Computed values

When cleavage fracture along a (101̄0) sheet of H_i defects in Si₃N₄ (silicon nitride) (P6₃/m) (β-Si3N4-type structure, 4.53 H per nm² or 1 per primitive cell of the plane, neutral cell, cut between atomic planes 1.24 Å apart, with Si outermost on both sides) is calculated with PBEsol on rescaled r²SCAN geometries (remark: not checked against measurements; may be of another magnetic state; the guest affects this cut only indirectly), the change in the rigid work of separation per H atom (from the pure crystal's) is -0.03 eV, the peak traction (in rigid separation, estimated at r2SCAN's peak opening) is 53.8 GPa and the relative change in the peak traction (from the pure crystal's, estimated at r2SCAN's peak opening) is -0.1 %.